Calculated properties

According to HISS, O_i in the interfacial region of SiO2 on Si(110) (Δz = 0.3 Å into Si from interface 1, 3 Si bonded in the +2 state, 2 Si in the 0 state) (remark: one site in one model; one charge is only metastable; its depth differs with its charge; the same calculation in HSE06 missed its lab check) has a +2/0 trap level above the silicon valence band edge of -0.54 eV and a +1/0 trap level above the silicon valence band edge of -1.33 eV.